Simulation summary

| Crystal | Symmetry | System | Theory | Remark | Result |
|---|---|---|---|---|---|
| orthorhombic Ba<sub>2</sub>PtO<sub>3</sub> (110) surface | Immm | outermost layer a half layer of O, subsurface Ba<sub>2</sub>PtO<sub>2</sub>, from the bulk band edges | HSE06 | - | electron affinity 2.4 eV |
| monoclinic Pt<sub>6</sub>Si<sub>5</sub> (10-1) surface | P2<sub>1</sub>/m | outermost layer Pt (out of PtSi), subsurface PtSi, Si (out of PtSi) and PtSi | r2SCAN | - | work function 4.8 eV |
| monoclinic HfO2 | P21/c | S on O's site next to a vacancy of Hf | r2SCAN | S_O–v_Hf can rearrange into a lower defect | transition level above valence band (-2/-4) 2.60 eV |
| orthorhombic Zr<sub>5</sub>Pd<sub>9</sub>P<sub>7</sub> (011) surface | Amm2 | outermost layer Pd, subsurface P and Pd and, on the other side, outermost layer P, subsurface Pd | r2SCAN | - | mean surface energy 1.55 J/m²; mean tensile surface stress averaged over directions 1.6 N/m |
| monoclinic C<sub>18</sub>H<sub>6</sub>F<sub>6</sub>N<sub>2</sub>O<sub>4</sub> | P2<sub>1</sub>/c | - | r²SCAN+rVV10 with HSE06 band edges | - | p type limit above valence band 1.23 eV; n type limit below conduction band 0.98 eV |
| Y3Ti4O12 | Pnma | (100) surface, ending in 2 O over Y and O | r²SCAN+U | - | calculated gap at face 0.93 eV |
| 4H-SiC | - | (O<sub>i</sub>–N<sub>i</sub>) defect complex | r2SCAN | N_i–O_i can rearrange into a lower defect; N_i can rearrange into a lower defect | binding energy (positive if they attract) (N_i(+1) + O_i(+1) → N_i–O_i(+2)) 2.02 eV; binding energy (positive if they attract) (N_i(-1) + O_i(0) → N_i–O_i(-1)) 1.91 eV |
| tetragonal MnFe<sub>3</sub>Si<sub>8</sub> (001) surface | P4/mmm | outermost layer Si, subsurface Mn | r2SCAN | - | work function 4.9 eV |